First-principles data

compound  symmetry  system  functional  change in the relaxation volume on pairing [Å³]  largest displacement of a host atom [Å]  shortest O-Al distance [Å]  shortest S-Al distance [Å]
CuAl2  I4/mcm  O-S pair (interstitial O and interstitial S), θ phase structure, 96-site supercell, 4.91 Å apart, sharing no host neighbours, O beside 4 Al, S beside 4 Al  r2SCAN  0.9  0.55  1.87  2.27